First-principles data

Task: estimate the r2SCAN+rVV10 result for zinc beryllium selenide (ZnBe₃Se₄) (No. 186).
Answer: magnetic moment 0.00 μ_B/atom

Q: What does r²SCAN give for Zr₃Al₂ intermetallic (No. 127)?
A: The magnetic moment is 0.00 μ_B/atom.

Q: What does r²SCAN give for Ca₄TlSn₃ intermetallic (No. 123)?
A: The magnetic moment is 0.00 μ_B/atom.

Task: estimate the r2SCAN+U result for MgMo2O7 (C2/c).
Answer: magnetic moment 0.00 μ_B/atom

Task: estimate the r²SCAN result for hafnium titanium oxide (HfTiO₄) (No. 2).
Answer: magnetic moment 0.00 μ_B/atom

Task: estimate the r²SCAN result for CaNi₂Al₈ intermetallic (No. 55).
Answer: magnetic moment 0.00 μ_B/atom

Task: estimate the HSE06 result for strontium zinc tantalum nitride (SrZnTaN₃) (No. 9).
Answer: magnetic moment 0.00 μ_B/atom

Q: What does r2SCAN+U give for FeTaO4 (I41md)?
A: The magnetic moment is 0.00 μ_B/atom.